First-principles data

crystal & space group & system & method & remark & result \\
\hline
amorphous Si3N4 with 4.3×10¹⁴ cm⁻² NH2 and 4.3×10¹⁴ cm⁻² NH & - & reaction N-H* + Ti(NMe2)4 → N-Ti(NMe2)3* + HNMe2 (Ti(NMe2)4 = tetrakis(dimethylamido)titanium) at a full inhibitor layer of acetylacetone (enol) (bound by Hacac + NH2* → C5H7O2* + NH3; 3.4 per nm²), less one molecule per cell,, 1.16 nm² cell & r2SCAN+rVV10 & not checked against measurements; its edge-sharing tetrahedra may be unusually reactive; one patch of a glass that a learned potential made; the slab has a lower form & final-state energy with products adsorbed, relative to reactants at infinite separation 1.50 eV; overall energy change of reaction from isolated reactants to isolated products 0.55 eV \\
atomic S adsorbed on bare C54-TiSi2(001) & - & coverage 0.64 per nm² & r2SCAN+rVV10 & not checked against measurements; the thin slab distorts; the surface is metastable, as it has a lower form & adsorbate binding energy Eb (more negative = stronger binding) -5.52 eV \\
Re2N & P63/mmc, #194 & r2SCAN structure & r2SCAN + Boltzmann transport with a constant mean free path & this method missed its lab check & ordinary RH at 295 K (H ∥ a, low-field limit, negative if electron-like) -1.31 ×10⁻¹⁰ m³/C; RH (ordinary, B → 0, B ∥ c, T = 295 K, negative if electron-like) -2.11 ×10⁻¹⁰ m³/C; direction-averaged initial slope dρ_H/dB of the ordinary Hall resistivity at 295 K (negative if electron-like) -1.58 ×10⁻¹⁰ m³/C \\
free-standing (001) slab of polar orthorhombic (Pca21) Hf0.5Zr0.5O2 with 6 cation layers & - & polar axis c, Hf and Zr in alternate planes, 1×2 cell, with 3 × (OH⁻ added on the positive face and H⁺ added on the negative face) per 53 Å² cell & one-shot HSE06 on r2SCAN+rVV10 orbitals and geometries & not checked against measurements & relative energy of the parent bulk polymorph, referenced to bulk monoclinic P21/c 66.7 meV per cation \\
clean W(110) & - & C atom (bonded to H and 2 N, and to W of the surface) of intact adsorbed imidazole, coverage 0.88 per nm² & r2SCAN on r2SCAN+rVV10 geometries & - & Bader atomic charge q(C) in the electronic ground state 0.31 e; Bader atomic charge q(C) in the core-hole final state, hole charge counted -0.48 e; screening electrons gained by the adsorbate with the core hole (Bader count, which overstates charge transfer) 0.77 \\
gas-phase dissociative electron attachment e⁻ + Si(NH2)(NMe2)2 → Si(NMe2)2 + NH2⁻ & - & - & ωB97M-V//ωB97X-D3(BJ) & not checked against measurements & thermodynamic threshold energy at 0 K 1.73 eV \\
the Σ31 (7-32)[11-2] symmetric tilt grain boundary in CsCl-type RhAl & - & - & LAK + Landauer transport & the same calculation in r2SCAN missed its lab check on pure metals' clean boundaries & specific resistance (resistance × area) 3.97 fΩ m²; average probability of electron reflection 62.6 %; ballistic Landauer conductance per unit area 0.1578 ×10¹⁵ S/m² \\
amorphous InGaZnO4 cooled from the melt at 3 K/ps & - & O atom (bonded to 3 In and 1 Ga at 1.90 to 2.23 Å), defect-free, quenched sample 1 & LAK on r2SCAN geometries & such values missed their lab check; a learned potential made the glass; the sign means little, as η is near 1 & ¹⁷O quadrupolar coupling constant C_Q -2.90 MHz \\
non-polar orthorhombic (Pbcn) Hf0.5Zr0.5O2 with Lu on 3.12% of the cation sites and Ta on 3.12% of the cation sites & - & stress-free, one quasi-random Hf15Zr15LuTaO64 cell & r2SCAN+rVV10 & - & effective CN of Ta 5.8; average bond length of Ta 1.988 Å; effective CN of O 2.9; average bond length of O 2.086 Å \\
O2 on Se's site in free-standing monolayer PdSe2 (pentagonal) & - & - & dielectric-dependent range-separated hybrid r2SCAN & such values missed their lab check & (−1/0) level relative to the valence band maximum 2.58 eV; (−1/0) level's depth below the conduction band minimum 0.23 eV; charge-state transition energy E(0/-1) on the absolute vacuum scale -3.72 eV \\
otherwise chlorine-covered, 2×1-reconstructed (001) surface of silicon & - & reaction In(CH3)3(g) → In(CH3)2* + CH3* (dissociative adsorption) at the two atoms of one dimer (bare Si and bare Si), 2.36 nm² cell & rev-vdW-DF2//r2SCAN+rVV10 & not checked against measurements & product energy relative to the isolated reactants -3.29 eV \\
GaN & P63mc, #186 & Ge substituting for Ga at an a-type threading edge dislocation (TED), Burgers vector 1/3⟨11-20⟩, line along [0001], glide plane (1-100), core structure: 5/7 ring, one defect per 10.4 Å of line & r2SCAN & this method missed its lab check in Si & dislocation binding energy for a Fermi level 1.14 eV above the valence band maximum, positive if attractive 0.83 eV; dislocation binding energy for a Fermi level 1.99 eV above the valence band maximum, positive if attractive 1.77 eV \\
AlN in the flat-layer P6_3/mmc-type hexagonal structure (planarity imposed), 16.7% of cation sites occupied by Y & - & clamped to the wurtzite phase's (0001) plane at +1% biaxial strain, one quasi-random Al40Y8N48 cell & r2SCAN+rVV10 & - & effective CN of Al 3.5; average bond length of Al 1.861 Å; effective CN of Y 4.5; average bond length of Y 2.178 Å; effective CN of N 3.3; average bond length of N 1.879 Å \\
NbC & Fm-3m & Al migration by the vacancy mechanism, on Nb's site, paired with a vacancy of Nb & r2SCAN & not checked against measurements; activation energies built on it missed their lab check & migration energy for three-dimensional diffusion 4.55 eV; energy of the highest solute–vacancy exchange transition state above the lowest-energy solute–vacancy pair 2.00 eV \\
amorphous mixed oxide of indium, gallium and zinc in the atomic proportions 3:1:1 & - & Zn atom (bonded to 4 O at 1.95 to 2.15 Å), defect-free, quenched sample 4 & r2SCAN with semicore states & such values missed their lab check; a learned potential made the glass & ⁶⁷Zn C_Q 28.3 MHz \\
gaseous WCp2⁺ & - & quartet, cation of: bis(cyclopentadienyl)tungsten & B2GP-PLYP-D3(BJ)//ωB97X-D3(BJ) & the doublet is spin-contaminated, so the true gap may differ much & ΔE_elec (doublet − quartet) 0.51 eV \\
Ga-doped tetragonal (P42/nmc) Hf0.5Zr0.5O2 with Ga on 12.5% of cation sites and compensating vacancies on 3.12% of O sites & - & clamped to the polar phase's (001) plane at -2% biaxial strain, in its own lowest orientation, one quasi-random Hf14Zr14Ga4O62 cell & PBEsol & not checked against measurements; the tetragonal cell is distorted, and is tetragonal only on average & computed E_gap (counting any defect levels) 3.66 eV \\
bare Ru(0001) & - & tetrakis(dimethylamido)hafnium adsorbed on a full inhibitor layer of iodoethane (bound by EtI → C2H4* + I* + ½ H2; 2.5 per nm²), less one molecule per cell,, 1.57 nm² cell & transition-state theory on r2SCAN+rVV10 & not checked against measurements; the inhibitors move aside, over an unknown barrier; with estimated vibrations & Arrhenius parameter Ea of molecular desorption at 250 °C 1.36 eV; log10 A (s⁻¹), molecular desorption, 250 °C 23.6; lg(k_des/s⁻¹), molecular desorption, T = 150 °C 7.3; lg(k_des/s⁻¹), molecular desorption, T = 250 °C 10.4; lg(k_des/s⁻¹), molecular desorption, T = 350 °C 12.5 \\
perovskite-phase SrTiO3 with Zr occupying 1 of the Ti sites in 4 formula units & - & (111) film at -2% biaxial strain, space group P1 & PBEsol & not checked against measurements; for one orientation of the dopants & strain energy referenced to the fully relaxed, stress-free cell 46.8 meV per formula unit; mean in-plane stress (positive for tension) -6.3 GPa \\
antipolar Pbca Hf0.5Zr0.5O2 co-doped with 3.12% Ga and 3.12% Sc on the cation sublattice and charge-compensated by 1.56% vacancies on the O sublattice & - & stress-free, one quasi-random Hf15Zr15GaScO63 cell & HSE06 on r2SCAN+rVV10 geometries & not checked against measurements & computed E_gap (counting any defect levels) 5.29 eV \\
dissociation of adsorbed BH2 into adsorbed BH and H on Rh(111) & - & - & harmonic transition-state theory on optB88-vdW//rev-vdW-DF2 & the same calculation in rev-vdW-DF2 missed its lab check on barriers & base-10 logarithm of the forward reaction rate constant in s⁻¹ at 200 °C 13.0; base-10 logarithm of the forward reaction rate constant in s⁻¹ at 300 °C 13.1; base-10 logarithm of the forward reaction rate constant in s⁻¹ at 400 °C 13.1; base-10 logarithm of the per-site reverse rate constant in s⁻¹ at 300 °C and unit coverages 11.4 \\
aqueous conversion of [TaCl2(OH)3(H2O)] (octahedral, singlet) to [TaOCl2(OH)(H2O)2] (octahedral, singlet) & - & balanced by liquid water & PBE0-D3(BJ)/SMD//B3LYP-D4 with no outer waters & not checked against measurements & standard Gibbs free energy change at 25 °C 7.6 kJ/mol \\
gas-phase reaction HfCp2Cl2 + NH3 → HfCpCl2(NH2) + CpH & - & - & CCSD(T)//PBE0-D3(BJ) & not checked against measurements; the barrier from the reactants' complex may be much higher & apparent enthalpy barrier of the single step at 298 K, relative to infinitely separated reactants 133.0 kJ/mol \\
monoclinic ZrO2 & P21/c, #14 & V_O–Al_Zr center, charge +1, on the O site with 3 Zr at 2.05 to 2.16 Å, atom: Al with 5 O at 1.82 to 2.02 Å, part of the defect & r2SCAN ΔSCF & such values missed their lab check, which had only other elements & Al 2p XPS chemical shift vs. Al on the Zr site (q = -1) 0.33 eV; Al 2p initial-state CLS vs. Al_Zr (q = -1) 0.31 eV; final-state screening term in ΔEB(Al 2p) relative to Al_Zr(q = -1) 0.02 eV \\